clean (110) surface of copper, band of the antisymmetric deformation of CH3 bonded to Si (mixed with the umbrella of CH3 bonded to N; 6 modes per cell) at the reacting site after the step SiMe3(NMe2) → SiMe3* + NMe2*, 1.1 nm² cell
functional: DFT-PBEsol
remark: not checked against measurements; the product may have lower forms
IR band intensity per simulation cell (electric field along the surface normal): 1.3 km/mol

4H-carborundum, C-Al pair (C_i–Al_Si), 4H polytype, charge +3, Cs symmetry, local vibrational mode: the 2nd highest of 7 found about its light atoms, mostly of atoms other than the defect's C and Al
functional: RPBE at r2SCAN's lattice
remark: further local modes may be missing
harmonic vibrational frequency: 1049 cm⁻¹

(001)-oriented SnF4 surface, reaction Sn* + 4 F* + Zn(C2H5)2(g) → Sn vacancy + SnF3(C2H5)(g) + ZnF(C2H5)(g) at a top Sn atom (originally bonded to 6 F), 1.65 nm² cell
functional: rev-vdW-DF2//r2SCAN+rVV10
remark: r2SCAN+rVV10 missed its lab check on which materials etch
overall reaction energy, normalized per atom removed: 2.20 eV

the reaction AlH3Cl* → AlH3* + Cl* on Al-terminated Ni2Al3(10-11)
functional: rev-vdW-DF2
remark: this method puts whole depositions too far uphill
reaction energy with each species adsorbed separately: -0.22 eV

isolated In adatom on Zn(0001) at an A step (square microfacet)
functional: transition-state theory on r2SCAN+rVV10
remark: this method missed its lab check on barriers; only a scale, as the barrier is under 3 kT
ledge-diffusion hop rate per path along the step bottom at 25 °C: 6.8e+10 s⁻¹
ledge-diffusion hop rate per path along the step bottom at 100 °C: 1.2e+11 s⁻¹
ledge-diffusion hop rate per path along the step bottom at 250 °C: 2.4e+11 s⁻¹
ledge-diffusion hop rate per path along the step bottom at 400 °C: 3.4e+11 s⁻¹

O adsorbed on clean cubic TaN(100), coverage 7.8 nm⁻², removal of one surface atom as Ta(g), 0.77 nm² cell
functional: rev-vdW-DF2//r2SCAN+rVV10
remark: not checked against measurements; a rebuilt layer, which a real surface needn't reach; an upper bound; r2SCAN+rVV10's magnetism here may be an artefact; the starting surface has a lower form
energy of removal at the most favourable site found, using surface ligands where any are needed: 10.12 eV

clean (001) face of HfO2 in the monoclinic phase, surface O atom (bonded to 2 Hf, and to Si of the adsorbate; 0.1 Å below the adsorbate-free surface's top heavy atom) beside intact adsorbed trisilylamine, coverage 0.95 per nm²
functional: r2SCAN on r2SCAN+rVV10 geometries
remark: the surface is metastable, as it has a lower form; at best metastable, as a reacted form is lower; a bond of the surface opens
ground-state partial charge on O from Bader analysis: -1.49 e
atoms-in-molecules (AIM) charge on O with the core vacancy present and its charge counted: -0.88 e

titanium monosilicide (TiSi) in Pnma, orthorhombic, Bi dissolved, rich limits set by the pure elements or spontaneous vacancies, ignoring other compounds
functional: PBEsol on r2SCAN geometries
remark: the same calculation in r2SCAN missed its lab check; this route is in doubt
equilibrium activation energy for diffusion by the Si vacancy mechanism, relative to its most stable site (Ti-rich limit): 3.83 eV
activation energy for Si-vacancy-mediated diffusion at equilibrium under Si-rich conditions, referenced to the most stable site: 5.54 eV

gaseous Sn(SiH3)2, name: bis(silyl)tin
functional: binary-encounter-Bethe (BEB) theory on G0W0 levels//ωB97X-D3(BJ)
remark: not checked against measurements
total electron-impact ionization cross section at 10 eV: 0.840 Å²
total electron-impact ionization cross section at 12 eV: 2.04 Å²
total electron-impact ionization cross section at 15 eV: 4.70 Å²
total electron-impact ionization cross section at 20 eV: 8.69 Å²
total electron-impact ionization cross section at 30 eV: 13.1 Å²
total electron-impact ionization cross section at 50 eV: 15.1 Å²

all-amorphous Al2O3-on-In3GaZn2O8 stack, Zn atom (bonded to 4 O at 1.87 to 2.01 Å; 2.2 Å from the defect's centre; 2.6 Å into the amorphous In3GaZn2O8 from the interface) at an O vacancy (charge +2; 1.1 Å into the amorphous In3GaZn2O8 from the interface) in a stack
functional: PBEsol ΔSCF on HSE06 geometries
remark: atoms' shifts narrowly missed their lab check; one small model of the interface; includes a wider rearrangement of the stack
ΔBE(Zn 2p) vs. the interior mean of defect-free amorphous In3GaZn2O8: 0.69 eV
Zn 2p core-level shift in the initial-state approximation, relative to the average for atoms inside the amorphous In3GaZn2O8 in the absence of the defect: 0.59 eV
final-state contribution to the Zn 2p core-level shift relative to the mean line inside defect-free amorphous In3GaZn2O8: 0.10 eV

amorphous InGaZnO4 of low density (4.75 g/cm³), O atom (bonded to 1 In and 2 Zn; 3.38 Å from the defect) at an O vacancy (charge +2; the missing O was bonded to 1 In and 3 Zn; nearest metals Zn at 2.0 Å, Zn at 2.5 Å, In at 2.5 Å, Zn at 2.9 Å and Zn at 3.2 Å)
functional: LAK on r2SCAN geometries
remark: such values missed their lab check; a learned potential made the glass
¹⁷O quadrupole coupling C_Q (eQV_zz/h): 4.80 MHz

In-Ga-Zn oxide (amorphous, 1:4:1 metal atomic ratio), Ga atom (neighbours O at 1.86, 1.86, 1.86 and 1.87 Å; nearest metal Ga at 2.86 Å; 2.34 Å from the defect) at an O vacancy (charge +2; the missing O was bonded to 1 In and 3 Ga; nearest metals Ga at 2.1 Å, Ga at 2.2 Å, Ga at 2.3 Å, In at 2.5 Å and Ga at 3.1 Å)
functional: LAK on r2SCAN geometries
remark: such values missed their lab check; a learned potential made the glass; includes a lasting rearrangement of the glass
C_Q(⁷¹Ga): 16.3 MHz
quadrupole asymmetry parameter η: 0.24

Ga at the Σ5 (310)[001] symmetric tilt grain boundary in bcc Mo, one solute atom per 0.78 nm²
functional: DFT (r2SCAN)
remark: this method missed its lab check
E_seg,min (from a bulk Mo substitutional site, negative if bound): -0.38 eV

α-cristobalite SiO2(101) with 4.9 NH2 per nm², band of the free N-H stretch of weakly hydrogen-bonded NH2 bonded to Hf and Si (one mode per cell) at the reacting site after the step N-H* + HfCl4 → N-HfCl3* + HCl, 1.6 nm² cell
functional: DFT-PBEsol
remark: not checked against measurements; one of several forms of this termination; the product may have lower forms; rough, from few k-points
per-cell infrared absorption intensity summed over x and y in the surface plane: 36 km/mol

amorphous phase of Zr2Al2O7, reaction Al-O + H2 → Al-H + H-O of one molecule with one Al-O bond, at one 2.08 Å bond picked as typical, with the attacked Al bonded to 5 O, and the leaving O to 2 Al and 2 Zr at angles of 91°, 94° and 109° to the bond
functional: r2SCAN+rVV10
remark: barely checked against measurements; a learned potential made the glass; other bonds change too; probably about 0.2 eV too low, to judge by coupled cluster on molecules; the search is unsure in glasses with a metal; a higher saddle may lie on the way
E(TS) − E(free molecule) − E(empty glass): 1.98 eV
E_act with respect to the molecule's most favorable state next to the bond: 0.99 eV

hydroxylated α-Al2O3(1-102), with 4.1 terminal OH and 4.1 bridging OH per nm², recoil ejection of Al(OH) from the surface, kick along the outward normal to the group Al(OH) as a whole, which has 5 Al-O bonds to the surface and whose Al lies 2.26 Å below the highest atom, 1.22 nm² cell at 0 K, one trajectory after a recoil of 20.88 eV
functional: r2SCAN molecular dynamics
attractive force drawing Al(OH) back to the surface after 5.63 fs: 4.47 eV/Å
attractive force drawing Al(OH) back to the surface after 11.48 fs: 6.59 eV/Å
attractive force drawing Al(OH) back to the surface after 17.89 fs: 7.08 eV/Å
attractive force drawing Al(OH) back to the surface after 25.24 fs: 6.59 eV/Å
attractive force drawing Al(OH) back to the surface after 32.32 fs: 5.93 eV/Å
attractive force drawing Al(OH) back to the surface after 42.82 fs: 2.28 eV/Å

N-decorated O vacancy near the interface of amorphous ZrO2 on amorphous SiO2, 0.3 Å into the amorphous ZrO2 from interface 1
functional: HISS
remark: one site in one model; a metastable level in HSE06; the defect moves or rebonds away from this site; includes a wider rearrangement of the stack; the same calculation in HSE06 missed its lab check
ε(+3/+2) − E_VBM, a-ZrO2: 1.98 eV
ε(+2/+1) − E_VBM, a-ZrO2: 1.71 eV

exchange reaction MoF5(g) + SiH(CH3)3(g) → MoHF4(g) + SiF(CH3)3(g)
functional: PBE0-D3(BJ)//ωB97X-D3(BJ)
remark: not checked against measurements
molar reaction enthalpy Δ_rH at T = 298 K: -60.5 kJ/mol

O/InP(110) with 8.2 O atoms nm⁻² adsorbed on the originally clean surface, 1.47 nm² cell
functional: r2SCAN+rVV10
remark: a rebuilt layer, which a real surface needn't reach
broken backbonds per supercell: 14

reaction Hf(CpH)(NH2)Cl* → Hf(NH2)Cl* + CpH* on Hf/N-terminated HfN(100)
functional: harmonic transition-state theory on rev-vdW-DF2
remark: this method missed its lab check on barriers; the barrier may be too low, as DFT didn't follow the whole path
lg(k_fwd/s⁻¹) at 200 °C: -3.4
lg(k_fwd/s⁻¹) at 300 °C: -0.4
lg(k_fwd/s⁻¹) at 400 °C: 1.7
base-10 logarithm of the per-site reverse rate constant in s⁻¹ at 300 °C and unit coverages: 4.1

Ru(0001)-p(2×2)-O (θ = 1/4, hcp sites), C atom (bonded to 3 H and C; C-C 1.51 Å) of intact adsorbed Hf(NEtMe)4, coverage 0.57 per nm²
functional: r2SCAN ΔSCF on r2SCAN+rVV10 geometries
remark: its lab check passed, but had no case like this
C 1s core-level binding energy (CLBE, Fermi-level reference, aligned to one measured peak): 284.57 eV

Ir(hfac)(CO)2* → Ir(CF3C(O)CC(CF3)O)(CO)2* + H* on Ir(111) with 11.2 Al atoms nm⁻² preadsorbed, 1.61 nm² cell, hfac: hexafluoroacetylacetonate
functional: harmonic transition-state theory on RPBE//rev-vdW-DF2
remark: the surface itself rearranges; the layer rearranges into a higher form than its reference, and a lower one may exist; the search may have missed a lower arrangement of the layer; only an estimate, as no saddle converged; may be too fast, as any rise to the separated fragments isn't counted; further bonds break past the saddle
log10 of the reactive sticking coefficient at 300 °C: 0.0

CrF3(01-12) at its fivefold site, reaction Cr(CH3)* + F* + CH4(g) → Cr(CH3)2* + HF(g) at a top Cr atom (originally bonded to 5 F), 1.27 nm² cell
functional: r2SCAN+rVV10
remark: not checked against measurements; a state may be metastable
reaction energy of ligand uptake: 2.29 eV

P migration at Pd(111) (toward the bulk), 1.7 P atoms/nm², from its most stable site up to 2.15 Å deep to that 2.15 to 4.3 Å deep
functional: rev-vdW-DF2
remark: not checked against measurements
ZPE-uncorrected overall barrier: 3.26 eV
zero-point vibrational energy (ZPVE) correction to the barrier height: 0 eV
prefactor of the rate constant at 300 °C: 4.9e+12 s⁻¹

a-InZnO (In:Zn = 1:1), Zn atom (bonded to 3 O; 3.83 Å from the defect) at an O vacancy (charge +2; the missing O was bonded to 1 In and 2 Zn; nearest metals Zn at 2.0 Å, Zn at 2.1 Å, In at 2.2 Å, Zn at 3.4 Å and Zn at 3.6 Å)
functional: HSE06 on r2SCAN geometries
remark: such values missed their lab check; a learned potential made the glass
⁶⁷Zn NMR quadrupolar coupling parameter C_Q: 55.2 MHz

hafnon (hafnium(IV) silicate), Si-Si pair (Si_Hf–Si_Hf), charge +3, spin 3/2, about C1 symmetry, nucleus: O with 1 Si at 1.71 Å and 1 Hf at 2.33 Å, 3.05 Å from the atom with the most spin
functional: r2SCAN on HSE06 geometries
remark: in a test radical the isotropic part was over 25% off the all-electron value
isotropic part of the ¹⁷O hyperfine tensor: -33.2 MHz
¹⁷O dipolar hyperfine coupling T (A∥ = a_iso + 2T): -39.1 MHz

the aqueous cleavage of the Ge-O bond of GeH(SiH3)2-OH (a cluster model of SiGe) by H3PO4, 3 further explicit waters, etchant at 1 mol/L, associative path
functional: ωB97M-V/SMD//B3LYP-D4
remark: this method missed its lab check
G_rel of the reactant complex (RC) at 25 °C, with the infinitely separated reactants set to zero: 16.6 kJ/mol
free energy of TS1 (Ge–O formation with H transfer) relative to the isolated reactants at 25 °C: 40.9 kJ/mol
G(adduct intermediate) − G(separated reactants) at 25 °C: 7.1 kJ/mol
free energy of the product complex with respect to the isolated reactants at 25 °C: -1.4 kJ/mol

centrosymmetric orthorhombic (Pbcn) HfO2 with Sc dopants on 12.5% and W dopants on 6.25% of the metal sites, stress-free, one quasi-random Hf26Sc4W2O64 cell
functional: DFT-PBEsol
remark: not checked against measurements
minimum pseudocubic lattice parameter: 4.881 Å
intermediate pseudocubic lattice parameter: 5.191 Å
max(a_pc, b_pc, c_pc): 5.716 Å

amorphous In-Ga-Zn oxide (In:Ga:Zn = 1:3:2), O atom (bonded to 2 Ga and 1 Zn at 1.85 to 2.04 Å), defect-free, quenched sample 6
functional: LAK on r2SCAN geometries
remark: such values missed their lab check; a learned potential made the glass
¹⁷O quadrupole coupling C_Q (eQV_zz/h): 5.31 MHz

Ru(0001)/a-SiO2/Ru(0001) stack with 1.1 extra O atoms per nm², Ru atom (bonded to 1 Si at 2.50 Å and 11 Ru at 2.61 to 2.76 Å; bonded to the added Si; 2.1 Å into the electrode from the electrode's outer plane) at Si on Ru's site (in the electrode's outer plane) in a stack
functional: PBEsol ΔSCF on r2SCAN geometries
remark: atoms' shifts narrowly missed their lab check; one small model of the interface
Ru 3d BE shift vs. the same atom without the defect: -0.22 eV
Ru 3d ΔBE, initial-state part (with defect minus without, same atom): -0.25 eV
Ru 3d chemical shift due to final-state effects, relative to the same atom in the defect-free system: 0.03 eV

interstitial H in amorphous In2O3 (in cells of 150 atoms), 150-atom sample no. 4
functional: DFT (r2SCAN)
remark: a learned potential made the glass; not checked against measurements; the RPA puts such levels lower in energy
energy below the CB edge at which the formation energies of the most stable +1 site and the most stable -1 site cross (hydride only for charge -1): -1.62 eV

clean Y2O3(111), bixbyite (D5_3) structure, ligand transfer O* + PCl3 → O-PCl2* + Cl*, which hands Cl to a top Y atom (originally bonded to 5 O), 1.94 nm² cell
functional: rev-vdW-DF2//r2SCAN+rVV10
remark: not checked against measurements
energy of adsorption before the reaction step (negative if bound): -0.81 eV